DFT results

| formula | symmetry | system | method | remark | IP [eV] |
|---|---|---|---|---|---|
| monoclinic AlBN₂(010) | Cm | thickness t = 6.7 Å | GGA-PBE | - | 4.81 |
| rhombohedral In₂NP(112̄0) | R3m | thickness t = 3.8 Å | GGA-PBEsol | - | 5.45 |
| rhombohedral Sc₂SeTe₂ | R3̄m | freestanding sheet, layer number N = 1 | PBE+D3(BJ) | - | 5.10 |
| rhombohedral ScGaO₃(112̄0) | R3c | thickness t = 5.2 Å | DFT-LDA | - | 6.78 |
| BiSbSeTe2 | - | sheet | PBE+rVV10L | - | 5.23 |
| orthorhombic Pb₃Se₂Te(100) | Immm | thickness t = 8.9 Å | PW91 | - | 4.48 |
| Zn2GeS4 | I-42m | (101) surface, 14.0 Å film | DFT-LDA | - | 6.39 |
| monoclinic HfTiO₄(100) | P2₁ | thickness t = 4.9 Å | GGA-PBE | - | 7.37 |
| WSSe | Cm | sheet, 2 layers | HSE06@PBE | doubtful | 5.28 |
| marcasite-type OsP₂(010) | - | thickness t = 11.8 Å | GGA-PBEsol | - | 5.39 |
| rhombohedral BiAlO3 | R3c | (11-20) surface, 10.7 Å film | PBE+D4 | - | 5.96 |
| rhombohedral AlBAs₂(112̄0) | R3m | thickness t = 16.7 Å | GGA-PBE | - | 4.65 |
| Ruddlesden-Popper Ba₂ZrO₄(001) | - | thickness t = 20.2 Å | vdW-DF-cx | - | 3.30 |
| In2TeS | - | sheet | r2SCAN+D3(BJ) | - | 5.98 |
| tetragonal SiS₂(110) | - | thickness t = 17.1 Å | PBE0@PBE | - | 7.81 |
| fergusonite YNbO4 | C2/c | (010) surface, 5.5 Å film | r²SCAN | - | 7.41 |
| monoclinic ZrPtS₂Se₂ | Pm | freestanding sheet, 2-layer-thick film | PBE+D3(BJ) | doubtful | 5.44 |
| rock-salt YbS(001) | Fm3̄m | thickness t = 17.0 Å | HSEsol | 4f levels left out | 5.69 |
| monoclinic Ba₂LaSbO₆(010) | C2/m | thickness t = 9.1 Å | PBE+D3(BJ) | - | 4.77 |
| GeTe | - | freestanding sheet | r²SCAN | - | 4.27 |
| CeZrO2S2 | R3m | sheet, 1 layer | SCAN | doubtful | 7.72 |
| rhombohedral Al₂O₃(112̄0) | R3m | thickness t = 9.1 Å | HSE06@PBE | - | 8.04 |
| trigonal InGaAl₂N₄(112̄0) | P3m1 | thickness t = 6.5 Å | GGA-PBE | - | 5.54 |
| Sb2Se2Te | R3m | sheet, 2 layers | DFT-LDA | doubtful | 5.66 |
| rhombohedral GeSi₃(112̄0) | R3m | H-terminated 3.9 Å slab | GGA-PBEsol | - | 5.03 |
| monoclinic Sc₅InN₆(100) | C2/m | thickness t = 14.3 Å | GGA-PBEsol | - | 3.48 |
| trigonal Cs₂PdC₂(112̄0) | P3̄m1 | thickness t = 8.6 Å | HSE06@PBE | - | 3.34 |
| sinoite (Si₂N₂O) | - | (110) face, thickness t = 9.4 Å | GGA-PBE | - | 6.67 |
| trigonal Al₂NP(112̄0) | P3m1 | thickness t = 3.5 Å | DFT-LDA | - | 5.79 |
| MoO₃ | - | P atom occupying an O lattice site (site 1 of 3) in a sheet, 8.33% P substitution | HSEsol | doubtful | 8.39 |
| CuPt-ordered InAlP₂(112̄0) | R3m | thickness t = 8.1 Å | GGA-PBE | - | 5.53 |
| SrCl2 | - | (010) film, about 13 Å thick, with F for the outermost Cl | GGA-PBE | - | 6.49 |